First-principles data

When Co2NiSi6 (space group Cmcm) is calculated with PBE (remark: doubtful: it includes the strain energy of another functional's geometry), the formation energy per atom is -0.44 eV/atom. When NbVTiN3 (space group P3m1, No. 156) is calculated with BLYP (remark: doubtful: it includes the strain energy of another functional's geometry), the formation energy per atom is -1.35 eV/atom. When KCuCl3 (space group Pm-3m) is calculated with revPBE+D3(BJ) (remark: doubtful: it includes the strain energy of another functional's geometry), the formation energy per atom is -1.21 eV/atom. In the lab, KCuCl3 (P21/c) shows a formation enthalpy of -667 kJ/mol (single crystal, 298.15 K). We ran PET-OMat-S (machine-learned potential) on GaIn2P3 (space group P3m1, No. 156) and found that its formation energy per atom is -0.27 eV/atom. We ran PET-OMat-S (machine-learned potential) on CdPb4S4Se (space group Cm, No. 8) and found that its formation energy per atom is -0.53 eV/atom. We ran PBE on HfZr2O6 (space group P-3m1, No. 164) and found that its formation energy per atom is -3.39 eV/atom. When In2PSb (space group C222, No. 21) is calculated with r2SCAN (remark: doubtful: it includes the strain energy of another functional's geometry), the formation energy per atom is 0.07 eV/atom. We ran LDA on HgCuI4 (space group P-4m2, No. 115) (remark: doubtful: it includes the strain energy of another functional's geometry) and found that its formation energy per atom is -0.48 eV/atom. We ran MS2 on In2PAs (space group Pm, No. 6) (remark: doubtful: it includes the strain energy of another functional's geometry) and found that its formation energy per atom is -0.24 eV/atom. We ran PBE on NiCoSi (space group P3m1, No. 156) and found that its formation energy per atom is -0.45 eV/atom. When Zn2Li2NP (space group R3m, No. 160) is calculated with PBEsol, the formation energy per atom is -0.35 eV/atom. When MgCu (space group Pm-3m, No. 221) is calculated with PET-OMat-S (machine-learned potential), the formation energy per atom is -0.09 eV/atom. When double perovskite NiMnTb2O6 is calculated with PBE+U, the formation energy per atom is -2.86 eV/atom. When Sn3STe2 (space group I4/mmm) is calculated with PBE (remark: doubtful: it includes the strain energy of another functional's geometry), the formation energy per atom is -0.26 eV/atom. We ran PW91 on Zn2Hg2STe3 (space group Pm, No. 6) (remark: doubtful: it includes the strain energy of another functional's geometry) and found that its formation energy per atom is -0.29 eV/atom. We ran LDA on In3PAs2 (space group Imm2, No. 44) and found that its formation energy per atom is -0.20 eV/atom. When ZrSi2N4 (space group I-42d, No. 122) is calculated with PBE, the formation energy per atom is -1.05 eV/atom. When FeCo2Cu (space group P4/mmm) is calculated with PBEsol, the formation energy per atom is 0.08 eV/atom. When HfMoN2 (space group P-3m1) is calculated with RPBE, the formation energy per atom is -0.87 eV/atom. When TiHfSr2O6 (space group P4/mmm, No. 123) is calculated with PBE, the formation energy per atom is -3.26 eV/atom. We ran LDA on SnHg4Se4Te (space group R3m, No. 160) (remark: doubtful: it includes the strain energy of another functional's geometry) and found that its formation energy per atom is -0.12 eV/atom. When MoRe3S4Se4 (space group Pm, No. 6) is calculated with r2SCAN+rVV10 (remark: doubtful: it includes the strain energy of another functional's geometry), the formation energy per atom is -0.48 eV/atom. When epsilon-GaTe (space group P-6m2) is calculated with SevenNet-0+D3(BJ) (machine-learned potential), the formation energy per atom is -0.32 eV/atom. Experimentally, GaTe (C2/m) has a formation enthalpy of -78.8 kJ/mol (298 K, calorimetry). We ran PBEsol on Sc3AlO6 (space group Cm) and found that its formation energy per atom is -3.41 eV/atom.